At the PET-OMAD-S (machine-learned potential) level, tetragonal LaVO4 (space group I41/amd) shows a Voigt–Reuss–Hill shear modulus of 30.03 GPa, a VRH-averaged elastic modulus E of 77.23 GPa, a c11 of 103.8 GPa, a c12 of 4.09 GPa, a c13 of 44.32 GPa and a c33 of 208.1 GPa. According to DFT (PBEsol), strontium disilicide (space group R-3m, rhombohedral) (remark: doubtful) has an unscreened plasma energy in the basal plane of 2.038 eV.